Simulation summary

Within r2SCAN+rVV10, C17H17ClN2O [P-1] is found to have a valence-band separation Ev1 − Ev2 of 0.00 eV.
Within r2SCAN+rVV10, C12H8F6O3 [P-1] is found to have a valence-band separation Ev1 − Ev2 of 0.00 eV.
CsNdF4 [P4/mmm] was studied in r2SCAN, where its valence-band separation Ev1 − Ev2 equals 0.13 eV.
Na3Al2As3 [Cmcm] was studied in r2SCAN, where its valence-band separation Ev1 − Ev2 equals 0.23 eV.
Ba7SrTi8O24 [I4mm] was studied in r2SCAN, where its valence-band separation Ev1 − Ev2 equals 0.01 eV.
Within r2SCAN, Mg2NbPt3Sb3 [Cc] is found to have a valence-band separation Ev1 − Ev2 of 0.09 eV.
Within r2SCAN, LiYCl4 [I4_1/a] is found to have a valence-band separation Ev1 − Ev2 of 0.00 eV.
Within r2SCAN+rVV10, Cs2PbI3Cl [Immm] is found to have a valence-band separation Ev1 − Ev2 of 0.84 eV.
Within r2SCAN+rVV10, Rb3CeSm3Se8 [R-3m] is found to have a valence-band separation Ev1 − Ev2 of 0.00 eV.
Within r2SCAN, Mg3PoO6 [R-3] is found to have a valence-band separation Ev1 − Ev2 of 0.07 eV.
NaLa5S8 [I-4] was studied in r2SCAN, where its valence-band separation Ev1 − Ev2 equals 0.00 eV.
CaB9N [R-3m] was studied in r2SCAN, where its valence-band separation Ev1 − Ev2 equals 0.86 eV.
Rb4Hg3F10 [I4/mmm] was studied in r2SCAN, where its valence-band separation Ev1 − Ev2 equals 0.00 eV.
Within r2SCAN, Ga3AlO6 [R-3] is found to have a valence-band separation Ev1 − Ev2 of 0.02 eV.
Within r2SCAN, SrSnO3 [Imma] is found to have a valence-band separation Ev1 − Ev2 of 0.14 eV.
Within r2SCAN+rVV10, SrPbTe2 [R-3m] is found to have a valence-band separation Ev1 − Ev2 of 0.35 eV.
SrGeF [R-3m] was studied in r2SCAN, where its valence-band separation Ev1 − Ev2 equals 0.45 eV.
Tl3PbBr5 [P41] was studied in r2SCAN+rVV10, where its valence-band separation Ev1 − Ev2 equals 0.02 eV.
C17H17BrO5 [P2_1] was studied in r2SCAN+rVV10, where its valence-band separation Ev1 − Ev2 equals 0.00 eV.
Within r2SCAN, Y2SiO4S [Pbcm] is found to have a valence-band separation Ev1 − Ev2 of 0.00 eV.
Within r2SCAN, Ca2YBiO6 [R3] is found to have a valence-band separation Ev1 − Ev2 of 0.01 eV.
KDySiSe4 [P21] was studied in r2SCAN+rVV10, where its valence-band separation Ev1 − Ev2 equals 0.01 eV.
AgGa5Se8 [P-42m] was studied in r2SCAN+rVV10, where its valence-band separation Ev1 − Ev2 equals 0.00 eV.
CaPdPt2O6 [Cmmm] was studied in r2SCAN, where its valence-band separation Ev1 − Ev2 equals 0.31 eV.
CdBeTe2 [Pmn2_1] was studied in r2SCAN+rVV10, where its valence-band separation Ev1 − Ev2 equals 0.22 eV.
Within r2SCAN+rVV10, BaCuScSe3 [P21/m] is found to have a valence-band separation Ev1 − Ev2 of 0.21 eV.
Within r2SCAN+rVV10, CaSiCl [R-3m] is found to have a valence-band separation Ev1 − Ev2 of 1.30 eV.
Within r2SCAN, B-V2O5 [C2/c] is found to have a valence-band separation Ev1 − Ev2 of 0.18 eV.
Within r2SCAN, KBiHg2F8 [Pmmm] is found to have a valence-band separation Ev1 − Ev2 of 0.24 eV.
Within r2SCAN, InGaTeO6 [P-31c] is found to have a valence-band separation Ev1 − Ev2 of 0.00 eV.
Within r2SCAN, AcAlH6 [R-3m] is found to have a valence-band separation Ev1 − Ev2 of 0.40 eV.
SrSi(AsO4)2 [C2/m] was studied in r2SCAN, where its valence-band separation Ev1 − Ev2 equals 0.14 eV.